Simulation summary

PBE+D3(BJ) gives monoclinic Br5IMg2Pb in Pm, #6 a density of 4.744 g/cm³, a mean distance to the nearest neighbour of 2.822 Å, a lattice constant a of 6.936 Å, a lattice constant b of 4.025 Å, a lattice constant c of 19.75 Å and a β of the conventional cell of 96.69 °. PBE predicts that orthorhombic Al12IrNi2Rh6Ru3 in Fmm2, #42 has a density of 8.070 g/cm³, a mean distance to the nearest neighbour of 2.557 Å, a lattice constant a of 6.062 Å, a lattice constant b of 8.381 Å, a lattice constant c of 25.18 Å and a mean distance from Ru to its 8 nearest neighbours of 2.586 Å. r2SCAN gives cubic B12LaLu in Fm-3m, #225 a density of 5.296 g/cm³, a mean distance to the nearest neighbour of 1.835 Å, a lattice constant a of 8.224 Å, a mean distance from Lu to its 24 nearest neighbours of 3.021 Å and a mean distance from La to its 24 nearest neighbours of 3.021 Å. PBE gives monoclinic Ge2LiN6NaSi2 in Cm, #8 a density of 3.857 g/cm³, a mean distance to the nearest neighbour of 1.831 Å, a lattice constant a of 5.609 Å, a lattice constant b of 9.649 Å, a lattice constant c of 5.019 Å and a β of the conventional cell of 90.08 °. PBEsol gives cubic Al4MgS8Zn in F-43m, #216 a density of 2.958 g/cm³, a mean distance to the nearest neighbour of 2.374 Å, a lattice constant a of 10.06 Å, a mean distance from Zn to its 4 nearest neighbours of 2.344 Å and a mean distance from Mg to its 4 nearest neighbours of 2.382 Å. PBE gives monoclinic ordered Al0.5Ga1.5O3 in Cm, #8 a density of 5.204 g/cm³, a mean distance to the nearest neighbour of 1.878 Å, a lattice constant a of 12.31 Å, a lattice constant b of 3.040 Å, a lattice constant c of 5.838 Å and a β of the conventional cell of 104.0 °. PBE gives tetragonal ordered InSb0.25As0.75 in I-42m, #121 a density of 6.768 g/cm³, a mean distance to the nearest neighbour of 2.874 Å, a lattice constant a of 7.925 Å, a lattice constant c of 6.296 Å, a mean distance from Sb to its 6 nearest neighbours of 3.090 Å and a mean distance from As to its 6 nearest neighbours of 2.959 Å. PBEsol predicts that tetragonal Br4CsI2RbSn in I-4m2, #119 has a density of 4.513 g/cm³, a mean distance to the nearest neighbour of 2.958 Å, a lattice constant a of 7.843 Å, a lattice constant c of 10.89 Å, a mean distance from I to its nearest neighbour of 2.836 Å and a mean distance from Br to its nearest neighbour of 2.635 Å. PBE gives monoclinic AlGaInO6Sc in Cm, #8 a density of 4.936 g/cm³, a mean distance to the nearest neighbour of 1.923 Å, a lattice constant a of 12.34 Å, a lattice constant b of 3.145 Å, a lattice constant c of 6.354 Å and a β of the conventional cell of 105.9 °. PBE+D3(BJ) gives trigonal ordered Hf0.75Zr0.25Se2 in P-3m1, #164 a density of 7.177 g/cm³, a mean distance to the nearest neighbour of 2.668 Å, a lattice constant a of 7.444 Å, a lattice constant c of 6.068 Å, a mean distance from Hf to its 6 nearest neighbours of 2.667 Å and a mean distance from Zr to its 6 nearest neighbours of 2.685 Å. PBEsol predicts that triclinic AlIn3Mg4O20P4 in P1, #1 has a density of 3.522 g/cm³, a mean distance to the nearest neighbour of 1.691 Å, a lattice constant a of 5.566 Å, a lattice constant b of 7.190 Å, a lattice constant c of 10.80 Å and a mean distance from Al to its 4 nearest neighbours of 1.770 Å. PBEsol predicts that monoclinic ClI2Na3 in C2/c, #15 has a density of 3.390 g/cm³, a mean distance to the nearest neighbour of 2.967 Å, a lattice constant a of 7.575 Å, a lattice constant b of 13.09 Å, a lattice constant c of 7.496 Å and a β of the conventional cell of 109.2 °.